{"formula": "cassiterite (SnO2)", "case": "vanadium incorporated on the tin sublattice, M_tot = 1 μ_B at q = 0, M_tot = 2 μ_B at q = -1", "xc": "DD-r2SCAN", "total mass-weighted distortion ΔQ (0/-1) [amu^½ Å]": 1.08, "largest atom displacement on changing charge state, 0/-1 [Å]": 0.09}
{"formula": "aminated monoclinic HfO2(001), with 3.8 bridging NH2 and 3.8 bridging OH per nm², then modified (added HCl: 5.7 per nm²)", "case": "recoil ejection of Cl from the surface, kick along the outward normal to the Cl atom, which has no covalent bonds to the surface and lies 0.08 Å below the highest atom, 1.06 nm² cell at 0 K", "xc": "r2SCAN meta-GGA", "Cl-H distance at its nearest contact with the surface (before the kick) [Å]": 1.88, "Bader partial charge on the recoil chlorine atom before it is kicked [e]": -0.78}
{"formula": "one iridium atom incorporated on the molybdenum sublattice of Mo3Si at 0.6 Å below the silicon-terminated (110) face", "xc": "r2SCAN+rVV10 on rescaled rev-vdW-DF2 geometries", "remark": "the same calculation in rev-vdW-DF2 missed its lab check on pure metals", "E_f(Ir_Mo) with respect to solid Ir and Mo [eV]": -0.06, "segregation energy relative to the equivalent site 4.1 Å below the surface (negative if this site is favored) [eV]": -0.79}
{"formula": "reaction Hf(cyclo[CCHCHCHCH])(N(CH3)2)3* → Hf(N(CH3)2)3* + cyclo[CCHCHCHCH]* on Hf/N-terminated HfN(100)", "xc": "harmonic transition-state theory on optB88-vdW//rev-vdW-DF2", "remark": "the same calculation in rev-vdW-DF2 missed its lab check on barriers; no saddle was found on the path", "log10 of the backward rate constant in site⁻¹ s⁻¹ at 300 °C and unit coverages": 13.0}
{"formula": "amorphous gallium-zinc oxide (2:1 Ga:Zn)", "case": "O atom (bonded to 2 Ga and 1 Zn; 2.95 Å from the defect) at an O vacancy (charge +2; the missing O was bonded to 3 Ga; nearest metals Ga at 2.5 Å, Ga at 3.3 Å, Zn at 3.3 Å, Zn at 3.4 Å and Ga at 3.5 Å)", "xc": "HSE06 on r2SCAN geometries", "remark": "such values missed their lab check; a learned potential made the glass; includes a lasting rearrangement of the glass; the sign means little, as η is near 1", "NQCC C_Q for ¹⁷O [MHz]": -5.59}
{"formula": "HfZrO4", "sg": "Pc", "case": "Mg on Hf's site next to W on Hf's site, polar orthorhombic phase, Hf and Zr in alternate (001) planes, charge +1, spin 1/2, about C1 symmetry, nucleus: O with 1 Mg at 2.10 Å, 1 Hf at 2.28 Å and 1 Zr at 2.28 Å, with the most spin", "xc": "HSE06 hybrid DFT", "PAW-sphere p spin population of the atom [electrons]": 0.696}
{"formula": "the aqueous cleavage of the Si-Ge bond of Si(OH)F2-GeH3 (a cluster model of SiGe) by F⁻", "case": "3 further explicit waters, etchant at 1 mol/L, associative path", "xc": "r2SCAN-D4/SMD//B3LYP-D4", "remark": "this method missed its lab check; ωB97M-V's barriers for Ge and SiGe are far above those from measured etch rates", "free energy of activation ΔG_act (25 °C, max. rise from reactants or any prior minimum) [kJ/mol]": 47.1, "log10 k (Eyring, per bond, k in s⁻¹, 25 °C, 1 M etchant)": 4.5}
{"formula": "amorphous Ga-Zn oxide (Ga:Zn = 1:1)", "case": "O atom (bonded to 2 Ga and 1 Zn; 3.82 Å from the defect) at interstitial H (charge +1; as a hydroxyl; nearest metals Zn at 2.3 Å, Zn at 2.4 Å, Zn at 2.4 Å, Zn at 2.6 Å and Ga at 3.6 Å)", "xc": "HSE06 on r2SCAN geometries", "remark": "such values missed their lab check; a learned potential made the glass", "NQCC C_Q for ¹⁷O [MHz]": 5.32}
{"formula": "amorphous indium-gallium oxide (1:1 In:Ga)", "case": "Ga atom (bonded to 4 O; 3.96 Å from the defect) at interstitial H (charge +1; as a hydroxyl; nearest metals Ga at 2.4 Å, Ga at 2.7 Å, In at 2.8 Å, In at 2.8 Å and In at 2.8 Å)", "xc": "r2SCAN meta-GGA", "remark": "not checked against measurements; a learned potential made the glass; without the cell's charged background, about 0.2 eV higher per unit of positive charge; with the core hole its sign may differ", "Ga 1s binding energy shift in the initial-state approximation, relative to the Ga mean in the pristine film [eV]": 0.44, "initial-state contribution to the Ga 1s binding energy shift, referenced to the same atom with no defect present [eV]": 0.02}
{"formula": "bare Al(111)", "case": "N atom (bonded to 2 C and Ti, and to Al of the surface; one of 2 alike) of intact adsorbed Ti(NMe2)4, coverage 0.91 per nm²", "xc": "r2SCAN ΔSCF on r2SCAN+rVV10 geometries", "remark": "not checked against measurements; partly dissociated, with a bond stretched by over 18%", "N 1s binding energy shift with respect to N bound to 2 C and one Ti in gas-phase TDMAT (work function of the adsorbate-free surface added) [eV]": -0.16, "initial-state part of the N 1s shift (relative to N bonded to 2 C and Ti in gaseous Ti(NMe2)4, after adding the adsorbate-free surface's work function) [eV]": 1.71, "final-state (screening) part of the N 1s shift (relative to N bonded to 2 C and Ti in gaseous Ti(NMe2)4, after adding the adsorbate-free surface's work function) [eV]": -1.87}
{"formula": "the first transition state in the aqueous cleavage of the Al-P bond of Al(OH)2(H2O)-PH2 (a cluster model of AlP) by acid hydrolysis with H3O⁺", "case": "3 further explicit waters, etchant at 1 mol/L, hydrolysis; at this point: 2 H transfers", "xc": "B3LYP-D4/C-PCM", "Al-P bond distance (bond to the leaving group) [Å]": 2.384, "imaginary frequency magnitude [cm⁻¹]": 1147}
{"formula": "α-Al2O3", "case": "defect pair of carbon incorporated on the oxygen sublattice and carbon incorporated on the oxygen sublattice, charge 0, spin 1, about C1 symmetry, nucleus: Al with 5 O at 1.86 to 2.01 Å and 1 C at 1.98 Å, 1.98 Å from the atom with the most spin, mean of 2 alike", "xc": "DD-PBE0 on HSE06 geometries", "remark": "the isotropic part lacks core polarization", "isotropic hyperfine parameter a for ²⁷Al [MHz]": 74.9, "²⁷Al anisotropic hyperfine constant b (A∥ = a + 2b) [MHz]": 5.97}
{"formula": "MgZnO2 (Pmc21) with Ga on 3.12% of the Zn sites (6.6×10²⁰ cm⁻³)", "case": "ordered alloy, periodic array of neutral dopants, at the undoped r2SCAN lattice, no spin-orbit coupling", "xc": "r2SCAN meta-GGA", "remark": "the same calculation in HSE06 missed its lab check", "Burstein–Moss shift of the undoped host at the same electron concentration in the rigid-band approximation [eV]": 0.760, "optical effective mass m*_opt from rigidly filling the undoped host's conduction band with as many electrons [mₑ]": 0.439, "rigid-band unscreened plasma energy of the pristine host at equal electron density [eV]": 1.44}
{"formula": "AlN(0001) with 0.75 ML OH and 0.25 ML H2O on the top-layer Al sites", "case": "etch step *Al + *OH + HCl(g) → *Al-Cl + H2O(g) (HCl turning OH into H2O), periodic slab with a lateral area of 1.00 nm²", "xc": "rev-vdW-DF2//r2SCAN+rVV10", "remark": "not checked against measurements; a higher saddle may lie on the way; other bonds change too; the polar slab has an unscreened field; the saddle covers only a later part of the step; the saddle may be that of another motion; the surface is metastable, as it has a lower form", "activation barrier with respect to the path's initial configuration [eV]": 0.49, "saddle-point energy relative to the separated-reactant asymptote [eV]": -0.32}
{"formula": "monoclinic As2Se3", "case": "gold incorporated on the arsenic sublattice, site 4e (3 × Se, mean bond length 2.43 Å)", "xc": "DD-RSH-CAM", "remark": "a further charge may be stable", "highest thermodynamically stable charge state [e]": 2, "minimum stable charge state [e]": -2}
{"formula": "cation-deficient rocksalt ZnO with 2.08% Zr and 2.08% compensating vacancies on the cation sublattice", "case": "fully relaxed Zn46ZrO48 supercell, one special quasi-random structure", "xc": "HSE06 on r2SCAN+rVV10 geometries", "remark": "this method missed its lab check", "theoretical electronic band gap (counting any defect levels) [eV]": 2.9}